First-principles data

Compound, Symmetry, System, Functional, Remark, Result
TlCuO, Cmcm, -, PBE, doubtful: it relaxed to a cell whose proportions differ from the given one's by over 8%; without LO-TO splitting, maximum zone-center phonon frequency (no LO-TO splitting) 584 cm⁻¹
lanthanum bismuth lutetium oxide (LaBiLu2O6), P3m1, pressure: 2.5 GPa, CHGNet 0.3.0 (machine-learned potential), -, cell volume per atom 14.2 Å³/atom